Simulation summary

G0W0@r2SCAN predicts that brownmillerite Sr$_{2}$In$_{2}$O$_{5}$ has a calculated difference between the direct and fundamental G0W0 band gaps without excitonic effects of 0.00 eV.

G0W0@r2SCAN gives AuGaI$_{4}$ [#13] a calculated difference between the direct and fundamental G0W0 band gaps without excitonic effects of 0.00 eV.

G0W0@r2SCAN predicts that Ca$_{6}$N$_{3}$ClF$_{2}$ [#164] has a calculated difference between the direct and fundamental G0W0 band gaps without excitonic effects of 0.00 eV.

G0W0@r2SCAN gives SnGeO$_{4}$ [#113] a calculated difference between the direct and fundamental G0W0 band gaps without excitonic effects of 0.00 eV.

G0W0@r2SCAN gives BaGa$_{2}$SiSe$_{6}$ [#1] a calculated difference between the direct and fundamental G0W0 band gaps without excitonic effects of 0.01 eV.

G0W0@r2SCAN gives Na$_{3}$BiO$_{4}$ [#13] a calculated difference between the direct and fundamental G0W0 band gaps without excitonic effects of 0.09 eV.

G0W0@r2SCAN predicts that TlDyS$_{2}$ [#166] (remark: 4f levels left out) has a calculated difference between the direct and fundamental G0W0 band gaps without excitonic effects of 1.17 eV.

G0W0@r2SCAN predicts that La$_{3}$InO$_{6}$ [#36] has a calculated difference between the direct and fundamental G0W0 band gaps without excitonic effects of 0.09 eV.